Simulation summary

Q: What does rev-vdW-DF2 give for the band of the Si-O stretch of OH bonded to Si (mixed with the bend of OH bonded to Si; motion of the slab's own bonds; 5 modes per cell) at the reacting site before the step O-H* + InMe3 → O-InMe2* + CH4 on (101)-oriented alpha-cristobalite SiO2 with 4.9 Q3 Si-OH surface sites per nm² (1.6 nm² surface cell) (remark: such values missed their lab check in r2SCAN+rVV10)?
A: The ω_harm (intensity-weighted mean) is 894 cm⁻¹.